crystal, symmetry, case, functional, remark, result, expt.
Al1 Pd2 Y2, Immm, -, r2SCAN, -, formation energy -0.9 eV/atom, -
ilmenite FeTiO3, R-3, -, r2SCAN, -, calculated band gap 0.1 eV, -
Cs2 O9 Ti4(100) slab, C2/m, -, r2SCAN, -, ionization potential 3.8 eV, -
Ir2 P2 Tm1, P4/nmm, -, r2SCAN, -, formation energy -1.1 eV/atom, -
MgZnS2, Pna21, "temperature: 300, bands: hse06, carriers: holes, doping: 19", "AMSET without the carriers' screening of phonons (r²SCAN's bands fitted to HSE06's, with spin-orbit coupling)", -, mobility of holes at 300 K by AMSET 12 cm²/(V s); mobility of holes at 300 K by AMSET along the second-best axis 12 cm²/(V s); share of polar phonons in the pure crystal's scattering of holes at 300 K 84 %; rate at which polar phonons scatter holes in the pure crystal at 300 K 77.9 per ps; mobility with 10¹⁹ holes per cm³ at 300 K by AMSET 8 cm²/(V s); conductivity with 10¹⁹ holes per cm³ at 300 K by AMSET 12 S/cm, -
Cd2 Hg1 Te3, Cc, -, "r²SCAN+rVV10 with the gap of HSE06, with independent particles", -, film's extinction coefficient k at 633 nm 0.35; film's refractive index n at 633 nm 3.21, -
Ge1 Hg3 I2, Cmce, -, r²SCAN+rVV10, -, magnetic moment 0.0 μB/atom, -
O2 Sn1, P3121, -, r2SCAN, -, formation energy -1.4 eV/atom, "O2 Sn1 (rutile, P42/mnm): formation enthalpy = -138.8 kcal/mol"
ε-Hf3N2, -, -, r2SCAN, -, resistivity at 300 K 29 μΩ cm, -
Sr2SnO4, Imma, -, r2SCAN, -, lattice thermal conductivity along a at 300 K by the Boltzmann equation in r2SCAN 5.63 W/(m K); lattice thermal conductivity along b at 300 K by the Boltzmann equation in r2SCAN 4.46 W/(m K); lattice thermal conductivity along c at 300 K by the Boltzmann equation in r2SCAN 4.59 W/(m K); free path beyond which half of the heat is carried at 300 K by the Boltzmann equation in r2SCAN 62.5 nm; mean lattice thermal conductivity with one isotope of each element at 300 K by the Boltzmann equation in r2SCAN 4.92 W/(m K); share of the heat-carrying phonons' scattering that is by four-phonon collisions at 300 K by the Boltzmann equation in r2SCAN 4.2 %, -
Cs1 F6 Ti1 V1, Imma, -, "r²SCAN+U, with HSE06's ε∞", -, "highest vibration at Γ, with the longitudinal shift 613 cm⁻¹", -
Al3 Ca1 Li1 N4, I41/a, -, r2SCAN, -, bulk modulus 133 GPa, -
AlGeSe, R-3m, -, r²SCAN+rVV10, -, magnetic moment 0.0 μB/atom, -
Cd1 P4 Si2 Sr1(100) slab, I-4, -, r2SCAN, -, surface energy 0.7 J/m2, -
Cu3Au-type Sc3In(110) slab, -, -, r2SCAN, -, surface energy 1.4 J/m2, -
Cs2 Hg1 I4, P21/m, -, r²SCAN+rVV10, -, "lowest optical vibration at Γ 14 cm⁻¹; highest vibration at Γ, with the longitudinal shift 143 cm⁻¹", -
B1 Ni6 Si2, P-62m, -, PBEsol, -, bulk modulus 237 GPa, -
Ti2SnO6, P-31m, -, r2SCAN, -, density 5.32 g/cm³; energy above competing phases 45 meV/atom; cohesive energy 6.07 eV/atom, -
MoCr4, I4/m, -, r2SCAN, -, shear modulus 113 GPa; Young's modulus 261 GPa, -
O1 Se3 Zn4, P-43m, -, HSE06, -, calculated least direct gap 1.38 eV, -
Ge1 Se2, C2/c, -, Boltzmann equation in r²SCAN+rVV10, -, "share of the lattice thermal conductivity that is tunnelling between modes at 300 K by the Boltzmann equation in r2SCAN 2.33 %; ratio of the best direction's lattice thermal conductivity to the worst's at 300 K by the Boltzmann equation in r2SCAN 15.61; lattice thermal conductivity in its worst direction at 300 K by the Boltzmann equation in r2SCAN 0.75 W/(m K); mean width of the phonons, as a share of their frequency, at 300 K by the Boltzmann equation in r2SCAN 1.65 %; mean lattice thermal conductivity in r2SCAN with dispersion forces at 300 K 4.42 W/(m K)", -
Ba2 O6 Te1 Zn1, Fm-3m, -, r2SCAN, -, density 6.93 g/cm³; energy above competing phases -41 meV/atom; cohesive energy 4.69 eV/atom, -
Cu4 Ge2 Hf3, P-62m, -, r2SCAN, -, formation energy -0.5 eV/atom, -
As7 Ga8 P1(331) slab, F-43m, -, r2SCAN, may be polar, surface energy 0.9 J/m2, -